Computed values

We ran MACE-MPA-0 (machine-learned potential) on a two-dimensional (2D) nanosheet of In₃Se₄ (space group R3̄m, no. 166) (1L) (remark: doubtful: it includes the strain energy of another functional's geometry) and found that its energy of formation is -0.49 eV per atom.
We ran vdW-DF-cx on Ir₄Ni (100) (space group I4/m, no. 87) (6.0 Å thick) and found that its density of states within about 0.2 eV of the Fermi level is 1.565 states/eV per atom.
We ran r²SCAN+SOC on substitutional As on the Sn site (As_Sn) in Nb₆FeSn₂ (space group P31m, no. 157) (1/6 substitution) (remark: doubtful: it includes the strain energy of another functional's geometry) and found that its substitution energy is -1.51 eV.
We ran HSE06 on the (100) surface of SrPtCuAs2 (space group P4/nmm) (4.3 Å film) (remark: doubtful) and found that its density of states within about 0.2 eV of the Fermi level is 0.275 states/eV per atom.
When Cd substituting for Cu in Ti2CoCu (space group Fm-3m) (1 in 8) is calculated with LDA (VWN), the density of states within about 0.4 eV of the Fermi level is 1.243 states/eV per atom.
When a neutral vacant Pd site (Va_Pd) in Hf₃Pd₄Ge₂Si₂ (space group C2/m, no. 12) (cell size N_atoms = 33) is calculated with vdW-DF-C09, the density of states within about 0.4 eV of the Fermi level is 0.352 states/eV per atom.
When a neutral Au antisite on the As site (Au_As) (site 1 of 2) in Sr₈AuAs₅ (space group I4̄, no. 82) (cell size N_atoms = 28) is calculated with r²SCAN+rVV10, the largest spin moment on one atom is 0.130 μB.
When Ag₇Al (100) (space group I4/mmm, no. 139) (10.1 Å thick) is calculated with HSE06 (remark: doubtful), the density of states within about 0.2 eV of the Fermi level is 0.304 states/eV per atom.